First-principles data

With r²SCAN, we obtain for AcAl2(10-11) in #191 a surface energy of 0.96 J/m². With r²SCAN+rVV10, we obtain for AgHg2InS4 in Cm a magnetic moment of 0.00 μB per atom. Calculations on interstitial He in Pd7Al13 in #6 with r²SCAN yield a change of the cell's net moment with one He atom added of 0.00 μB. With r²SCAN+rVV10, we obtain for Na8As2S in #12 a volume of 23.4 Å³ per atom. With r²SCAN+U, we obtain for a neutral Ni vacancy in Ni7MnO8 in #225 a change of the net moment by a vacancy of -4 μB. With HSE06 with spin-orbit coupling, we obtain for InAl2Sb3 in C222 a theoretical band gap of 1.36 eV. Calculations on Th4Co17Ir3(11-20) in #189 with r²SCAN yield a surface energy of 2.00 J/m². With r²SCAN+rVV10, we obtain for Zn3SiP2Br4 in P-4m2 a density of 4.14 g/cm³ and a cohesive energy of 3.03 eV/atom.